Calculated properties

We ran DFT (r2SCAN) on SrZnO2 (strontium zincate) in Pnma and found that its electronic permittivity behind the polarons is 3.88 and its static permittivity behind the polarons is 13.0.